compound; case; functional; remark; Ea for permeation (highest transition state on the easiest route through the glass vs. the free gas) [eV]; migration barrier from the lowest-energy site to the highest saddle point on the most favorable path through the glass [eV]
SiO2 (amorphous, low density); one CH4 molecule, at one cell's bottleneck, in a ring of 10 Si and 10 O atoms, centred 2.79 Å from the nearest atom of the undisturbed glass, closest contact H to O 2.42 Å; rev-vdW-DF2 on r2SCAN+rVV10 geometries; "not checked against measurements; the glass is a bond-switching model"; 0.03; 0.32